When BaPdAg2 (space group R-3m) is calculated with PET-MAD-S 1.6 (machine-learned potential), the C44 is 9.42 GPa, the Poisson's ratio from the Hill-averaged bulk and shear moduli is 0.335, the longitudinal acoustic velocity (polycrystalline average) is 3.175 km/s, the polycrystalline shear wave velocity is 1.582 km/s and the Debye temperature (elastic) is 179.1 K.
We ran PET-MAD-S 1.6 (machine-learned potential) on Rb2LiIrCl6 (space group I4/m) (remark: doubtful) and found that its C44 is 18.73 GPa, its Poisson's ratio from the Hill-averaged bulk and shear moduli is 0.265, its longitudinal acoustic velocity (polycrystalline average) is 3.521 km/s, its polycrystalline shear wave velocity is 1.991 km/s and its Debye temperature (elastic) is 227.7 K.
We ran PET-OMat-S (machine-learned potential) on TaCo2Al (space group P4/mmm) and found that its C44 is 99.91 GPa, its Poisson's ratio from the Hill-averaged bulk and shear moduli is 0.314, its longitudinal acoustic velocity (polycrystalline average) is 5.335 km/s, its polycrystalline shear wave velocity is 2.778 km/s and its Debye temperature (elastic) is 394.6 K.
We ran Stillinger-Weber (force field) on Cd4SSe2Te (space group I-42m) and found that its C44 is 34.06 GPa, its Poisson's ratio from the Hill-averaged bulk and shear moduli is 0.261, its longitudinal acoustic velocity (polycrystalline average) is 4.046 km/s, its polycrystalline shear wave velocity is 2.300 km/s and its Debye temperature (elastic) is 249.5 K.
We ran DFT (PBEsol) on TiNbVW (space group F-43m) and found that its C44 is 43.37 GPa, its directionally averaged bare plasma frequency is 7.150 eV, its ⟨ρλ⟩ (orientational average) is 4.350 10⁻¹⁶ Ω m², its Poisson's ratio from the Hill-averaged bulk and shear moduli is 0.381, its longitudinal acoustic velocity (polycrystalline average) is 5.118 km/s and its polycrystalline shear wave velocity is 2.245 km/s.
When rhombohedral InAl₃NSb₃ (space group R3m) is calculated with SevenNet-0 (machine-learned potential), the C44 is 10.27 GPa, the Poisson's ratio from the Hill-averaged bulk and shear moduli is 0.406, the longitudinal acoustic velocity (polycrystalline average) is 3.709 km/s, the polycrystalline shear wave velocity is 1.476 km/s and the Debye temperature (elastic) is 167.6 K.
We ran CHGNet 0.3.0+D3(BJ) (machine-learned potential) on Sr2CoZnO2Se2 (space group P3m1) (remark: not the ground state) and found that its C44 is 23.74 GPa, its Poisson's ratio from the Hill-averaged bulk and shear moduli is 0.364, its longitudinal acoustic velocity (polycrystalline average) is 3.937 km/s, its polycrystalline shear wave velocity is 1.822 km/s and its Debye temperature (elastic) is 224.8 K.
We ran PET-MAD-S 1.6 (machine-learned potential) on rhombohedral CuSnPTe (space group R3m) and found that its C44 is 18.94 GPa, its Poisson's ratio from the Hill-averaged bulk and shear moduli is 0.334, its longitudinal acoustic velocity (polycrystalline average) is 4.008 km/s, its polycrystalline shear wave velocity is 2.001 km/s and its Debye temperature (elastic) is 226.2 K.